formula, symmetry, functional, remark, result
"rhombohedral NaErS2(0001) covered by cubic NaCl(100), fit 2", -, r2SCAN+rVV10, -, work of separation 0.358 J/m²; shortest distance across 2.54 Å; interface dipole 1.65 eV
TaW3C4, P-6m2, r2SCAN meta-GGA, -, volume 10.7 Å³/atom
trigonal BeF2(10-11) deposited on cubic GaP(110), -, r2SCAN+rVV10 with HSE06 band edges, -, valence offset (film less substrate) -6.36 eV; conduction offset (film less substrate) 2.49 eV
"I4/mmm In(001) on F-43m CuI(100), fit 4", -, r2SCAN+rVV10 with HSE06 band edges, this method failed a lab check: a barrier's change between two metals on one substrate, electron barrier 1.86 eV; hole barrier 0.693 eV
cubic BeTe(110) covered by cubic Al(110), -, r2SCAN+rVV10, -, shortest distance across 2.48 Å; interface dipole -0.229 eV
Tl2Ge2O7, P21/c, HSE06 hybrid DFT, -, calculated band gap 2.01 eV
"monoclinic Bi2O3(010) deposited on monoclinic GdTaO4(001), fit 2", -, r2SCAN+rVV10 with HSE06 band edges, 4f levels left out, valence offset (film less substrate) 1.66 eV; conduction offset (film less substrate) -0.883 eV
orthorhombic Ta3N5(001) covered by trigonal Tm2O2S(0001), -, r2SCAN+rVV10, -, work of separation 1.56 J/m²; shortest distance across 2.03 Å; interface dipole 0.345 eV
P4/mmm TaRu(110) on P63/mmc WSe2(0001), -, r2SCAN+rVV10 with HSE06 band edges, this method failed a lab check: a barrier's change between two metals on one substrate, electron barrier 0.615 eV; hole barrier 0.801 eV
cubic ZnSe(110) covered by tetragonal AlInP2(100) [zincblende (110)], -, r2SCAN+rVV10, -, work of separation 1.66 J/m²; shortest distance across 2.31 Å; interface dipole 0.135 eV
hexagonal Ta5N6(0001)/rhombohedral InF3(0001) Schottky contact, -, r2SCAN+rVV10 with HSE06 band edges, this method failed a lab check: a barrier's change between two metals on one substrate, electron barrier 0.0646 eV; hole barrier 6.37 eV
PbY2SnTa2O12, P2/c, r2SCAN meta-GGA, -, volume 12.6 Å³/atom